DFT results

MgCd<sub>2</sub>Sn<sub>3</sub>O<sub>6</sub> (#1), P<sub>O</sub> defect (next to 2 Cd and 2 Sn), sublattice concentration 1/12 | HSE06+D3(BJ) | calculated width of the largest electronic gap close to E<sub>F</sub> 0.898 eV | calculated gap between the highest occupied and lowest unoccupied levels 0.898 eV | net spin magnetic moment per cell 1 μB | maximum local spin moment 0.236 μB
Ag<sub>2</sub>CuPSe<sub>4</sub> (#82), As<sub>P</sub> defect, sublattice concentration 1/5 | PBEsol0 | calculated width of the largest electronic gap close to E<sub>F</sub> 1.759 eV | calculated gap between the highest occupied and lowest unoccupied levels 1.759 eV